First-principles data

Formula & Space group & Theory & Remark & Magnetic moment [Bohr magnetons per atom] \\
\hline
LaIn3S6 & P21/m & r2SCAN+rVV10 & - & 0.0 \\
MgCr2O4 & Fd-3m & DFT (r2SCAN) & - & 0.0 \\
CuPdF4 & P21/c & DFT (r2SCAN) & the magnetic order is undecided & 0.2 \\
BiNbO4 & P-1 & hybrid DFT (HSE06) & - & 0.0 \\